Calculations on C7H5Cl2NS in #14 with r2SCAN+rVV10 yield a number of electrons in occupied 3p states per S atom of 4.3, a S 3p-band center vs. VBM (occupied states) of -1.41 eV, a number of electrons in occupied 3p states per Cl atom of 5.0 and a Cl 3p-band center vs. VBM (occupied states) of -3.53 eV.

With r2SCAN, we obtain for BaCa5Mg6 in #65 a number of electrons in occupied 5p states per Ba atom of 6.0 and a band center ε_5p − EF of occupied Ba states of -13.90 eV.

Calculations on RbMg(CO3)2 in #15 with r2SCAN yield a number of electrons in occupied 4p states per Rb atom of 6.0, a band center ε_4p − EF of occupied Rb states of -8.92 eV, a number of electrons in occupied 2p states per C atom of 1.3, a band center ε_2p − EF of occupied C states of -6.08 eV, a number of electrons in occupied 2p states per O atom of 4.8 and a band center ε_2p − EF of occupied O states of -3.38 eV.

Calculations on Sc4CoIr in #15 with r2SCAN yield a number of electrons in occupied 3d states per Sc atom of 1.8, a band center ε_3d − EF of occupied Sc states of -1.93 eV, a number of electrons in occupied 3d states per Co atom of 8.0, a band center ε_3d − EF of occupied Co states of -1.85 eV, a number of electrons in occupied 5d states per Ir atom of 8.2 and a band center ε_5d − EF of occupied Ir states of -3.04 eV.

Calculations on Tl3HgZn2F9 in #164 with r2SCAN yield a number of electrons in occupied 3d states per Zn atom of 9.9, a Zn 3d-band center vs. VBM (occupied states) of -3.42 eV, a number of electrons in occupied 2p states per F atom of 5.7 and a F 2p-band center vs. VBM (occupied states) of -2.71 eV.

With r2SCAN, we obtain for Ba3Er2O5Cl2 in #139 a number of electrons in occupied 5p states per Ba atom of 5.9, a Ba 5p-band center vs. VBM (occupied states) of -11.17 eV, a number of electrons in occupied 5d states per Er atom of 1.4, an Er 5d-band center vs. VBM (occupied states) of -1.93 eV, a number of electrons in occupied 2p states per O atom of 5.1 and an O 2p-band center vs. VBM (occupied states) of -1.23 eV.

Calculations on Y3SnC in Pm-3m with r2SCAN yield a number of electrons in occupied 4d states per Y atom of 2.0, a number of electrons in occupied 5s states per Sn atom of 1.4, a band center ε_5s − EF of occupied Sn states of -7.85 eV, a number of electrons in occupied 5p states per Sn atom of 3.2, a band center ε_5p − EF of occupied Sn states of -2.54 eV and a number of electrons in occupied 2p states per C atom of 3.4.

Calculations on MoMnFe in #166 with r2SCAN yield a number of electrons in occupied 4d states per Mo atom of 5.4, a band center ε_4d − EF of occupied Mo states of -2.36 eV, a number of electrons in occupied 3d states per Mn atom of 5.7, a band center ε_3d − EF of occupied Mn states of -2.83 eV, a number of electrons in occupied 3d states per Fe atom of 6.8 and a band center ε_3d − EF of occupied Fe states of -2.61 eV.

Calculations on CsK2TiF6 in #14 with r2SCAN+U yield a number of electrons in occupied 2p states per F atom of 5.7 and a F 2p-band center vs. VBM (occupied states) of -5.49 eV.

With r2SCAN, we obtain for Tl4Pa3NbO12 in #229 a number of electrons in occupied 5f states per Pa atom of 1.5, a Pa 5f-band center vs. VBM (occupied states) of -2.52 eV, a number of electrons in occupied 4d states per Nb atom of 2.5, a Nb 4d-band center vs. VBM (occupied states) of -3.77 eV, a number of electrons in occupied 2p states per O atom of 4.7 and an O 2p-band center vs. VBM (occupied states) of -2.59 eV.

Calculations on Hg2AsF6 in #12 with r2SCAN+rVV10 yield a number of electrons in occupied 2p states per F atom of 5.5 and a band center ε_2p − EF of occupied F states of -5.35 eV.

Calculations on scheelite-type UGeO4 with r2SCAN+U yield a number of electrons in occupied 6d states per U atom of 1.4, a U 6d-band center vs. VBM (occupied states) of -4.93 eV, a number of electrons in occupied 5f states per U atom of 2.6, a U 5f-band center vs. VBM (occupied states) of -0.99 eV, a number of electrons in occupied 4s states per Ge atom of 0.5 and a Ge 4s-band center vs. VBM (occupied states) of -8.56 eV.